Within rev-vdW-DF2, the reaction Al(N(CH3)2)2I* → Al(N(CH3)2)2* + I* on Al-terminated θ-CuAl2(001) (remark: this method puts whole depositions too far uphill) is found to have a ΔE_rxn (species adsorbed separately) of 0.33 eV. Within binary-encounter-Bethe (BEB) theory on Hartree-Fock orbitals with an ωB97M-V threshold, gaseous AlMe2(NCO) (name: (isocyanato)dimethylaluminium) (remark: not checked against measurements) is found to have an electron-impact TICS at 100 eV of 12.3 Å², an electron-impact TICS at 200 eV of 9.89 Å², an electron-impact TICS at 500 eV of 5.86 Å² and an electron-impact TICS at 1000 eV of 3.57 Å².